At the r2SCAN meta-GGA level, Y6CuAu5 [Cmmm, #65] shows a product of resistivity and electron mean free path along the least favourable axis of 15.4 ×10⁻¹⁶ Ω m².
According to r²SCAN+U, V6O7F5 [P1, #1] has an elastic stiffness C45 of 0.5 GPa, an elastic stiffness C46 of -4.1 GPa and an elastic stiffness C56 of 31.2 GPa.
According to r2SCAN meta-GGA, Sr2CaRh2 [Immm] has an elastic stiffness C44 of 11.5 GPa, an elastic stiffness C55 of 30.5 GPa and an elastic stiffness C66 of 19.7 GPa.
At the r²SCAN+rVV10 level, RbAgHfTeSeS [P2_1/m, #11] shows an occupied Te 5s band center relative to the Fermi level of -11.64 eV, a Te 5p PDOS per atom integrated over occupied states of 4.7, an occupied Te 5p band center relative to the Fermi level of -2.95 eV, a Se 4p PDOS per atom integrated over occupied states of 4.8, an occupied Se 4p band center relative to the Fermi level of -3.66 eV and a S 3p PDOS per atom integrated over occupied states of 4.7.
According to r2SCAN meta-GGA, YSc2N3 [P-3m1] has an n-type DOS effective mass of 0.70 m_e, an effective density of states for electrons at T = 300 K of 1.5e+19 cm^-3, an energy separation between the two lowest conduction bands of 3.04 eV, a hole eff. mass of 0.49 m_e, a hole density-of-states effective mass of 0.61 m_e and an effective valence band density of states (300 K) of 1.2e+19 cm^-3.
According to r2SCAN meta-GGA, TiVH4 [P4/mmm, #123] has a plasma energy ħω_p of 3.56 eV, an rms band velocity at the Fermi level of 3.61 ×10⁵ m/s, an electrical resistivity times electron MFP of 14.5 ×10⁻¹⁶ Ω m², a lowest free-carrier plasma energy of 2.62 eV, a maximum Drude plasma frequency of 3.94 eV and a best-axis ρλ of 11.7 ×10⁻¹⁶ Ω m².
According to r2SCAN meta-GGA, Sr3Ca4Zn [P4/mmm, #123] has a calculated band gap of 0.00 eV.
According to r²SCAN shifted to the HSE06 gap, RaSrF4 [I4_1/amd, #141] has a threshold energy for direct absorption of 1 per micrometer of 8.39 eV, a calculated excess of the optical onset over the energy gap of 0.31 eV, a threshold energy for direct absorption of 10 per micrometer of 9.00 eV, an α at 589 nm (direct transitions only) of 0.00 per μm and a theoretical maximum power conversion efficiency of a 0.5 μm thick solar cell from direct absorption of 0.0 %.